When an isolated sheet of Pb4S3Se is calculated with DFT-PBEsol (remark: doubtful), the electron affinity is 2.9 eV. When the SSeZn2 (11-20) surface [R3m] (film 5.9 angstroms in thickness) is calculated with rev-vdW-DF2, the electron affinity is 4.0 eV. We ran HSE06@PBE on an isolated sheet of MoSeTe [P-3m1] (1-layer-thick film) (remark: doubtful) and found that its electron affinity is 3.1 eV. When an isolated sheet of AlCl2CrO2 [Pmm2] (1-layer-thick film) is calculated with DFT-r2SCAN (remark: doubtful), the electron affinity is 4.7 eV. When the CrO4Ti (100) surface [Pmn2_1] (film 7.3 angstroms in thickness) is calculated with WC, the electron affinity is 5.3 eV. We ran DFT-PBEsol on the (100) surface of Mg2SnSiN4 [I-4] (9.4 Å film) and found that its electron affinity is 5.1 eV. We ran DFT (LDA) on a (110) film of YScN2 (about 10 Å thick ({100} on the underlying cubic axes), with In for the outermost Y) and found that its electron affinity is 4.3 eV. We ran DFT-PBEsol on the SeTe4Zn5 (11-20) surface [R3m] (film 4.2 angstroms in thickness) and found that its electron affinity is 3.0 eV.